amorphous silicon nitride with excess silicon and 13 at.% incorporated H (SiN:H, simulated as Si52N56H16), reaction Si-Si + HF → Si-F + H-Si of one molecule with one Si-Si bond, at one 2.6 Å bond picked for a low transition state, with the attacked Si bonded to 2 N and 2 Si, and the leaving Si to 1 N and 3 Si at angles of 109°, 112° and 126° to the bond, with the molecule beside it, before it reacts; r2SCAN+rVV10 (remark: the glass is a bond-switching model); Bader charge on Si at the site of attack: 1.68 e; q_Bader(leaving Si): 0.87 e; Bader charge on the F atom of the molecule: -0.82 e; atoms-in-molecules (AIM) net charge of the transferred hydrogen: 0.72 e
an isolated pair of neutral Y and Nb atoms, lowest electronic state found, the interaction energy over the bare nuclei's repulsion; scalar-relativistic r2SCAN (remark: not checked against measurements; the basis may hold a barely bound electron too tightly); screening function φ(0.35 Å): 0.100
gas-phase dissociation Ga(acac)⁻ → Ga⁻ + acac, acac: acetylacetonato; ωB97M-V//ωB97X-D3(BJ) (remark: not checked against measurements; an atom's spin-orbit lowering may be too small); D(0 K): 4.29 eV
monoclinic HfO2 (space group P21/c), C on O's site, threefold O site, charge +4, C relaxed off the site, like an interstitial beside a vacancy, no free-carrier scattering, 1e20 defects/cm³, averaged over directions; HSE06 (partly with r2SCAN force constants) + T-matrix and Boltzmann transport (remark: the same calculation in r2SCAN missed its lab check on dopants that give free carriers; the defect's scattering is probably a little low; the host's anharmonic force constants fit less well than usual); LTC at 300 K with the defect modelled solely by changes in interatomic force constants: 8.94 W/(m·K)
Ru2P (diruthenium phosphide) (space group Pnma), r²SCAN meta-GGA geometry, axes labelled c, a, b from longest to shortest; r2SCAN + Boltzmann transport with a constant mean free path (remark: this method missed its lab check; a component's sign depends on the scattering that is assumed; the bands' parts of the mean Hall coefficient nearly cancel, so unequal scattering could change even its sign); low-field Hall coefficient R0 for H ∥ a at T = 295 K: 2.38 ×10⁻¹⁰ m³/C; ordinary low-field Hall coefficient RH for B ∥ b at 295 K (negative for electrons): -5.49 ×10⁻¹⁰ m³/C; ordinary Hall coefficient R0 in the low-field limit (T = 295 K, H ∥ c, negative for electrons): -0.289 ×10⁻¹⁰ m³/C; ordinary Hall effect (OHE) coefficient averaged over orientations at 295 K (weak field, negative for electrons): -1.13 ×10⁻¹⁰ m³/C
the gas-phase insertion Al(CH3)2Cl + SiH2 → Al(SiH2Cl)(CH3)2; ωB97X-D3(BJ); singlet TS entropy with respect to the isolated reactants (step 2 of 2, 298 K, 1 bar): -164.1 J/(mol K); zero-point energy contribution to the transition-state enthalpy relative to the separated reactants (singlet pathway, step 2 of 2): 14.6 kJ mol⁻¹
(001)-oriented SnF4 surface, ligand transfer F* + SiCl2(CH3)2 → Cl* + SiFCl(CH3)2, which hands Cl to a top Sn atom (originally bonded to 6 F), A = 1.65 nm² per surface cell; r2SCAN+rVV10; ZPVE correction to the activation barrier from the adsorbed state: -0.01 eV; ΔZPE of the transition state relative to the separated reactants: 0.04 eV; ZPE correction to the adsorption energy before reaction: 0.04 eV; difference in zero-point vibrational energy between the separated products and the separated reactants: 0.00 eV
CNH* dissociation into NH* and C* on Rh(111) with 4.0 preadsorbed C atoms per nm², lateral cell area: 1.01 nm²; harmonic transition-state theory on r2SCAN+rVV10//rev-vdW-DF2 (remark: the same calculation in rev-vdW-DF2 missed its lab check on clean surfaces' barriers; the barrier may be too high, as the path starts above the reactants' lowest state; the layer rearranges into a higher form than its reference, and a lower one may exist; the slab's lower magnetic state isn't used); log10(kf/s⁻¹) at 200 °C: -8.0; log10(kf/s⁻¹) at 300 °C: -4.5; log10(kf/s⁻¹) at 400 °C: -2.1
otherwise H-covered 4H-SiC(11-20), reaction C2H2(g) → C2H2* (addition to dangling bonds; one C atom bonds to the bare site) at a bare Si atom, a neighbouring C bears H, 1.07 nm² cell; r2SCAN+rVV10 (remark: the saddle covers only part of the step; the saddle may be that of another motion); d(C–Si) at the TS (bond formed): 3.29 Å; lower bound on the imaginary frequency of the transition state: 144 cm-1
bare W(110), tricarbonyl(trimethylenemethane)ruthenium adsorbed on a full inhibitor layer of butanethiol (bound by BuSH → C4H9* + S* + ½ H2; 2.7 per nm²), less one molecule per cell,, 1.48 nm² cell; transition-state theory on rev-vdW-DF2//r2SCAN+rVV10 (remark: not checked against measurements; the inhibitors move aside, over an unknown barrier; with estimated vibrations); Arrhenius activation energy Ea,des for desorption of the intact molecule, T = 250 °C: 3.70 eV; base-10 logarithm of the rate constant for desorption of the intact molecule in s⁻¹ at 150 °C: -23.9; base-10 logarithm of the rate constant for desorption of the intact molecule in s⁻¹ at 250 °C: -15.4; base-10 logarithm of the rate constant for desorption of the intact molecule in s⁻¹ at 350 °C: -9.7
the reaction CH3C(CH2)NCCH2* → CH3C(CH2)N* + CH2C* on Si-terminated NiSi2(111); rev-vdW-DF2 (remark: not checked against measurements); reaction energy E_rxn, non-interacting separate adsorbates: 0.25 eV
ordered Hf0.5Zr0.5O2 (space group P-1), Mg in an interstitial position, ordered alloy; HSE06; nearest-neighbour distance dNN of Mg (neighbour: O), charge +2: 1.89 Å; nearest-neighbour distance dNN of Mg (neighbour: O), charge +1: 1.92 Å; nearest-neighbour distance dNN of Mg (neighbour: O), charge 0: 1.93 Å
nitrogen substituting for oxygen in amorphous indium gallium zinc oxide (In:Ga:Zn = 10:1:1), replacing O that was bonded to In at 2.15, 2.15, 2.21 and 2.21 Å, Fermi energy at the conduction band edge, with respect to ½N2 and ½O2; HSE06 (relaxed in HSE06) (remark: a learned potential made the glass; not checked against measurements, and a related check on crystals missed; one site in one model); defect formation energy E^f[X^q] for q = +1: 5.93 eV; defect formation energy E^f[X^q] for q = 0: 4.96 eV; defect formation energy E^f[X^q] for q = -1: 3.87 eV
gaseous ZnH, name: zinc monohydride; PBE0-D3(BJ)//ωB97X-D3(BJ) (remark: not checked against measurements); VIE: 7.96 eV; adiabatic ionisation energy: 7.93 eV; vertical first electron affinity: 0.65 eV; EA (adiabatic): 0.76 eV; first VDE of the corresponding monoanion: 0.85 eV
α-cristobalite SiO2(101) with 4.9 single silanols per nm², In atom (in C6H19HfInN3O2; bonded to 2 O and N, and to 2 O of the surface) of the adsorbed product of the step In-O-H* + Hf(NMe2)4 → In-O-Hf(NMe2)3* + HNMe2 (earlier: InMe3 binds at O-H and loses Me as CH4, then H2O replaces the grafted group's Me with OH, releasing CH4 (twice)), coverage 0.61 per nm²; r2SCAN ΔSCF on r2SCAN+rVV10 geometries (remark: not checked against measurements; the product may have lower forms); In 3d5/2 BE shift (ref. In with 3 C neighbors in InMe3 gas): 0.38 eV; initial-state part of the In 3d5/2 shift (relative to In bonded to 3 C in gaseous InMe3): 1.11 eV; final-state (screening) part of the In 3d5/2 shift (relative to In bonded to 3 C in gaseous InMe3): -0.73 eV
CH3CHC/Ru(10-15); rev-vdW-DF2; net atoms-in-molecules (AIM) charge of the adsorbate: -0.63 e; Δφ on adsorption at 1.35 nm² per adsorbate: -0.36 eV; highest-frequency harmonic mode of the adsorbate: 3039 cm-1